DFT results

Compound, Case, Method, Monoclinic angle β [degrees], Volume/cation [Å^3]
"P21/c Hf0.25Zr0.75O2 with 6.25% of the cations replaced by La, charge-balanced by O vacancies at 1.56% site concentration", "stress-free, one quasi-random Zr23Hf7La2O63 cell", r2SCAN+rVV10, 98.5, 35.33